Computed values

At the DFT-r2SCAN level, TaNi15Zn4 (space group P4/mmm) shows a magnetisation μ0M of 0.27 T and a spin polarization at EF of -60 %. According to r2SCAN+U, FeCr2V3(PO4)6 (space group P1) has a magnetisation μ0M of 0.083 T. According to DFT-r2SCAN, Co2Sb3 (space group R-3c) has a magnetisation μ0M of 0.088 T and a spin polarization at EF of 4 %. At the DFT-r2SCAN level, trigonal FrPtTeO6 (space group P312) shows a magnetisation μ0M of 0.070 T and a spin polarization at EF of -99 %. According to DFT-r2SCAN, orthorhombic Ba4AlSi3 (space group Pmm2) has a magnetisation μ0M of 0.031 T and a spin polarization at EF of -34 %. At the r2SCAN+rVV10 level, orthorhombic Cs2Pt3USe6 (space group Fmmm) shows a magnetisation μ0M of 0.068 T. According to DFT-r2SCAN, monoclinic Ta2V4Co3C3 (space group C2/c) has a magnetisation μ0M of 0.18 T and a spin polarization at EF of -5 %. At the r2SCAN+U level, monoclinic Mn4O7F (space group Pc) shows a magnetisation μ0M of 1.31 T and a spin polarization at EF of 100 %. According to r2SCAN+rVV10, monoclinic Hg2CrTa2Se6 (space group C2/m) has a magnetisation μ0M of 0.083 T and a spin polarization at EF of -98 %. At the r2SCAN+rVV10 level, monoclinic K3NpCl6 (space group P21/c) shows a magnetisation μ0M of 0.15 T. At the r2SCAN+rVV10 level, monoclinic K2CeNp2S6 (space group C2/m) shows a magnetisation μ0M of 0.29 T. At the DFT-r2SCAN level, tetragonal Ni3Zn (space group I4/mmm) shows a magnetisation μ0M of 0.41 T and a spin polarization at EF of -62 %.